DFT results

Compound & Case & Theory & Remark & Optical transition level for charge +2 → +1 above EV of 4H-SiC [eV] & Franck-Condon relaxation energy in charge state +1 after the vertical transition from +2 [eV] & Mass-weighted displacement ΔQ between charge states +2 and +1 [amu^½ Å] \\
\hline
interstitial C near the interface of SiO2 on 4H-SiC(1-100) & 0.6 Å into the amorphous SiO2 from interface 2, bonded to 1 O + 1 Si at charge +2, bonded to 3 Si at charge -2 & HSE & one site in one model; one charge is only metastable; this method missed its lab check; includes rebonding & 2.44 & 2.74 & 7.5 \\